[r2SCAN+rVV10] Si(111) capped by a monolayer of H, one on each topmost Si, etch step H2O2(g) → H2O (near the surface, with no covalent bond to it) + O (on a further Si and a further H), with the surface's Si-H parted (the first reaction of H2O2 near the Si-H end group's bond of (*Si)3SiH), lateral cell area of 1.15 nm²: zero-point correction to the activation barrier (from the adsorbed state) = -0.08 eV, zero-point correction to the transition-state energy (relative to the separated reactants) = -0.05 eV, zero-point correction to the adsorption energy before reaction = 0.03 eV, zero-point correction to the reaction energy (from the separated reactants to the product) = 0.04 eV
[CCSD(T)//ωB97X-D3(BJ)] the gas-phase dissociation InCl2(OSiH3) → InCl(OSiH3) + Cl (remark: not checked against measurements): bond dissociation energy at 0 K = 3.69 eV
[r2SCAN+rVV10] free-standing (101) slab of polar orthorhombic (Pca21) Hf₀.₅Zr₀.₅O₂ with 12 cation layers, [001] polar axis, Hf and Zr on alternating atomic planes, coverage per 37 Å² of 1 OH⁻ (positive face) and 1 H⁺ (negative face) (remark: not checked against measurements): mean cation Bader charge in cation layer 7 (counted from the polarization's positive face) = 2.67 e, mean cation Bader charge in cation layer 8 (counted from the polarization's positive face) = 2.67 e, mean cation Bader charge in cation layer 9 (counted from the polarization's positive face) = 2.67 e, mean cation Bader charge in cation layer 10 (counted from the polarization's positive face) = 2.67 e, mean cation Bader charge in cation layer 11 (counted from the polarization's positive face) = 2.67 e, mean cation Bader charge in cation layer 12 (counted from the polarization's positive face) = 2.60 e
[transition-state theory on optB88-vdW//r2SCAN+rVV10] bare tungsten(110), reaction HfCl4 → HfCl3* + Cl* at a full inhibitor layer of 1,3-dimethylimidazol-2-ylidene (bound by IMe → C5H7N2* + ½ H2; 3.4 per nm²), less one molecule per cell,, surface cell area 1.48 nm², p = 10 Pa (remark: not checked against measurements; with estimated vibrations): log10 of the reverse rate constant in s⁻¹ (250 °C) = 12.0, log10 of the reaction probability per collision (250 °C) = 0.0
[HSE06 ΔSCF on r2SCAN geometries] a-InGaO (In:Ga = 3:1), O atom (neighbours In at 2.08 Å (which has 4 O), In at 2.09 Å (5 O), In at 2.63 Å (6 O); 3.28 Å from the defect) at an O vacancy (charge 0; the missing O was bonded to 3 In and 1 Ga; nearest metals In at 1.9 Å, In at 2.2 Å, In at 2.5 Å, Ga at 3.1 Å and Ga at 3.5 Å) (remark: not checked against measurements; a learned potential made the glass; it may ionize in a larger cell; includes a lasting rearrangement of the glass): core-level O 1s binding-energy shift (relative to its element's mean in the defect-free film) = -1.61 eV
[r2SCAN+rVV10//rev-vdW-DF2] reaction of gaseous TiCl₄ with 4 SiH₃N(CH₃)₂(g) to give solid TiSi₂, 4 CH₃NCH₂(g), 2 SiCl₂(g) and 8 H₂(g) (remark: this method missed its lab check, putting depositions too far uphill): electronic reaction energy = 9.73 eV, reaction free energy with each gas at 1 bar (200 °C) = 3.26 eV, reaction free energy with each gas at 1 bar (300 °C) = 2.12 eV, reaction free energy with each gas at 1 bar (400 °C) = 0.98 eV
[DFT (r2SCAN)] amorphous In₂O₃, O atom (bonded to 4 In; 2.87 Å from the defect) at interstitial H (charge +1; as a hydroxyl; nearest metals In at 2.6 Å, In at 2.6 Å, In at 2.8 Å, In at 2.8 Å and In at 3.5 Å) (remark: such values missed their lab check; a learned potential made the glass): quadrupole coupling C_Q of ¹⁷O = -2.05 MHz, field-gradient asymmetry η = 0.77
[r2SCAN ΔSCF on r2SCAN+rVV10 geometries] bare RuAl(110) surface, C atom (in C2H5S; bonded to 3 H and C) of reacted EtSH (split into C2H5S (on Ru) and H (on Ru)), adsorbed at a surface density of 1.00 × 10¹⁴ per cm² (remark: not checked against measurements; other products may be lower): core-level C 1s binding-energy shift (relative to C bonded to 3 H and C in gaseous EtSH, after adding the adsorbate-free surface's work function) = -1.38 eV, initial-state part of the C 1s shift (relative to C bonded to 3 H and C in gaseous EtSH, after adding the adsorbate-free surface's work function) = 0.55 eV, final-state (screening) part of the C 1s shift (relative to C bonded to 3 H and C in gaseous EtSH, after adding the adsorbate-free surface's work function) = -1.93 eV
[ωB97M-V//ωB97X-D3(BJ)] gaseous WF6, name: tungsten hexafluoride: change in the cation's energy on relaxing from the neutral's geometry = -1.74 eV, change in the anion's energy on relaxing from the neutral's geometry = -0.48 eV
[LDA on rescaled PBEsol geometries] NiAl (space group Pm-3m), (5 5 -1) surface, unreconstructed, vicinal to (110), second lowest-energy edge termination in PBEsol at midway chemical potentials, whose least coordinated atom is Ni with 7 neighbours, with 0.5 fewer Al atoms per period than the crystal and its terraces would have (remark: not checked against measurements): surface energy (chemical potentials midway between the pure elements' limits) = 2.13 J/m2
[ωB97M-V//ωB97X-D3(BJ)] gas-phase bond cleavage in SiHClI⁻ yielding SiHI + Cl⁻ (remark: not checked against measurements): dissociation energy at 0 K = 2.33 eV
[r2SCAN+rVV10] multilayer MoS₂ with 5 layers in AbA–BcB–AbA–BcB–AbA registry, stacking order: bottom → top, anions: uppercase (remark: not checked against measurements): mean electrostatic potential at layer 5's atoms minus layer 4's (from the bottom) = 45.4 mV, electron transfer upward from layer 4 to layer 5 = -1.68 ×10¹² cm⁻²